Simulation summary

r2SCAN run on SnMn4Se8 (space group R-3m, No. 166) finished: B0 = 33 GPa
r2SCAN run on Sn2In3RhY3 (space group P-62m, No. 189) finished: interband contribution to ε2 at 3 eV = 20, interband contribution to ε2 at 5 eV = 8.0
r2SCAN+rVV10 run on C9H8N4O2S (space group P-1) finished: energy offset between the first and second valence bands = 0.04 eV
r2SCAN run on Nb2La3P2N4 (space group I4/mmm, No. 139) finished: unscreened Drude ħω_p = 2.40 eV, unscreened plasma energy (minimum over polarisation directions) = 0.57 eV, energy of the lowest-lying plasmon = 0.83 eV, width of the transparency window above the plasmon = 0.00 eV, solar absorptivity of the opaque material = 62 %, T_lum (film thickness 10 nm) = 32 %
r2SCAN run on AlV5C2 (space group Immm, No. 71) finished: ΔHf = -0.4 eV/atom
r2SCAN run on Sc12Co5In (space group Immm) finished: unscreened plasma frequency = 1.30 eV, square root of the mean-square Fermi velocity = 1.71 ×10⁵ m/s, product of resistivity and mean free path = 56.7 ×10⁻¹⁶ Ω m², ħω_p,min = 1.16 eV, Drude plasma energy (maximum over directions) = 1.55 eV, resistivity × MFP along the best axis = 44.5 ×10⁻¹⁶ Ω m²
r2SCAN run on In13Au9Ba4 (space group P-6m2, No. 187) finished: DOS at EF with SOC = 0.40 per eV per atom
r2SCAN+rVV10 run on BaTe (space group Pm-3m) finished: B0 = 36 GPa [observed: bulk modulus 27.5 GPa (8-coordinate, high-pressure phase)]
r2SCAN run on AuPd3Y2Si4 (space group P-4m2, No. 115) finished: mean Bader charge on yttrium atoms = 1.77 e, mean Bader charge on palladium atoms = -0.81 e, mean Bader charge on gold atoms = -1.07 e, mean Bader charge on silicon atoms = -0.01 e
r2SCAN+rVV10 run on Bi5TiLa3 (space group P6_3/mcm, No. 193) finished: lanthanum 5d occupation number per atom = 2.1, lanthanum 4f occupation number per atom = 0.2, DOS-weighted average of E − EF over occupied La 4f states = -1.40 eV, titanium 3d occupation number per atom = 2.8, DOS-weighted average of E − EF over occupied Ti 3d states = -1.75 eV, bismuth 6s occupation number per atom = 1.7
r2SCAN run on InLi2NaCl6 (space group R3, No. 146) finished: mean Bader charge on sodium atoms = 0.89 e, mean Bader charge on lithium atoms = 0.92 e, mean Bader charge on indium atoms = 1.76 e, mean Bader charge on chlorine atoms = -0.75 e
r2SCAN run on V12CoSi3 (space group Pmmm) finished: spectral reflectance R(λ) at 450 nm = 59 %, spectral reflectance R(λ) at 550 nm = 62 %, spectral reflectance R(λ) at 633 nm = 65 %, spectral reflectance R(λ) at 650 nm = 65 %